DFT results

Formula & Space group & Case & Method & Remark & Result \\
\hline
CN-covered Al/Cu-terminated θ-CuAl$_2$(101) surface & - & 1.41 nm² of surface per periodic cell & rev-vdW-DF2 & not checked against measurements; the surface itself rearranges; at best metastable in rev-vdW-DF2; may be far too high, as forms that rebuild the surface were set aside & adlayer energy of formation normalized per adsorbate, 7.8 adsorbates per nm², reference gases CH$_4$, NH$_3$ and H$_2$ 2.47 eV; adlayer energy of formation normalized per adsorbate, 8.5 adsorbates per nm², reference gases CH$_4$, NH$_3$ and H$_2$ 2.56 eV \\
In-Ga-Zn oxide (amorphous, 1:3:6 metal atomic ratio) & - & Ga atom (with a share of the trapped electrons; neighbours O at 1.88, 1.90 and 1.94 Å; nearest metal Zn at 2.53 Å; 1.61 Å from the defect) at an O vacancy (charge 0; the missing O was bonded to 1 Ga and 3 Zn; nearest metals Ga at 1.6 Å, Zn at 1.6 Å, Zn at 2.1 Å, Zn at 2.4 Å and Ga at 3.4 Å) & LAK on r²SCAN geometries & such values missed their lab check; a learned potential made the glass & NQCC C_Q for Ga-71 -12.4 MHz; quadrupolar asymmetry parameter η$_Q$ 0.35 \\
Nb/Ru(0001) (single adatom, B step, triangular microfacet) & - & - & transition-state theory on r²SCAN+rVV10 with PBEsol's prefactor & this method missed its lab check on barriers; the slab's magnetism may be an artefact & hopping rate per path along the step edge, at its foot, at 25 °C 840 s⁻¹; hopping rate per path along the step edge, at its foot, at 100 °C 65000 s⁻¹; hopping rate per path along the step edge, at its foot, at 250 °C 9.3e+06 s⁻¹; hopping rate per path along the step edge, at its foot, at 400 °C 1.5e+08 s⁻¹ \\
β-Si$_3$N$_4$(0001) with 6.0 F and 6.0 NH per nm² & - & surface F atom (bonded to Si, and to Ta of the adsorbate; level with the adsorbate-free surface's top heavy atom) beside intact adsorbed TaCl5, θ = 0.67 nm⁻² & HSE06 ΔSCF on r²SCAN+rVV10 geometries & its lab check passed, but had no case like this & F 1s core-level binding energy (CLBE, from the surface's pre-adsorption vacuum level, aligned to one measured peak) 692.44 eV \\
wurtzite zinc(II) oxide & - & Pt-on-Zn substitution ($\mathrm{Pt_{Zn}}$), spin state with total moment 1 μB for defect charge +1 and 0 μB for defect charge 0 & DD-r²SCAN + one-dimensional multiphonon theory with HSE06 coupling & the spin is unsure; near or past the s-wave limit, so it only shows fast capture; such values missed their lab check badly, and real capture can be far faster & electron-capture cross section of the +1 charge state at 300 K, direct multiphonon process 2.8e-13 cm² \\
EtSH adsorbed on Si(111), with one F on each top Si atom & - & coverage 0.87 per nm², intact & r²SCAN+rVV10 & an idealized termination & min. nonbonded d(S···F), S in adsorbate, F in surface 2.85 angstrom \\
GaAlSb2 & P-4m2 & interstitial Fe, an ordered alloy, with the pure elements as reservoirs & rev-vdW-DF2 with HSE06 band edges & a lower state may be missing; not checked against measurements & ΔH$_f$ (E$_F$ = E$_{VBM}$ + E$_g$/2) 2.22 eV; ground-state defect charge for E$_F$ − E$_V$ = E$_g$/2 1 e \\
anatase titania & I4$_1$/amd & Mg-on-Ti substitution ($\mathrm{Mg_{Ti}}$), spin state with total moment 1 μB for defect charge -1 and 0 μB for defect charge -2 & DD-r²SCAN + one-dimensional multiphonon theory with HSE06 coupling & one charge is never the lowest (negative U); the host also self-traps holes; from an extrapolated curve; near or past the s-wave limit, so it only shows fast capture; such values missed their lab check badly, and real capture can be far faster & direct nonradiative multiphonon hole capture cross section at T = 300 K, initial charge state -2 9.3e-14 cm² \\
amorphous Si4O5N2 & - & reaction Si-N + H2 → Si-H + H-N of one molecule with one Si-N bond, at one 1.8 Å bond picked for a low transition state, with the attacked Si bonded to 3 N and 1 O, and the leaving N to 3 Si at angles of 88° and 129° to the bond & rev-vdW-DF2 on r²SCAN+rVV10 geometries & not checked against measurements; a learned potential made the glass & energy of the pre-reaction complex relative to the gas-phase molecule and the bare glass -0.13 eV \\
β-gallium(III) oxide & - & Se-on-O substitution ($\mathrm{Se_{O}}$), charge +1, spin 1/2, on the O site with 3 Ga at a mean 1.91 Å, about C1 symmetry, nucleus: Se with 3 Ga at 2.32 to 2.51 Å and 1 O at 2.56 Å, part of the defect and with the most spin & DD-PBE0 on HSE06 geometries & this charge is never the stable one & net unpaired spin inside the atomic Voronoi polyhedron 0.563 electrons \\
Zn$_7$MgSe$_8$ & F$\bar{4}$3m & Cl-on-Se substitution ($\mathrm{Cl_{Se}}$), ordered alloy, 16e site, 3 Zn + 1 Mg neighbours at a mean 2.47 Å, most favourable growth conditions, Δμ_Cl = -2.62 eV and Δμ_Se = -1.7 eV relative to the elements & r²SCAN with HSE06 band edges & not checked against measurements & defect formation energy at the valence band maximum (q = +1) -0.69 eV; defect formation energy at the valence band maximum (q = -1) 5.00 eV; ΔH$_f$ (E$_F$ = E$_{VBM}$ + E$_g$/2) 0.56 eV \\
α-Al2O3 & R-3c & C on O's site next to N on O's site, charge +2, C1 symmetry & HSE06 at r²SCAN's lattice & - & carbon–nitrogen bond distance in the defect center 1.410 angstrom \\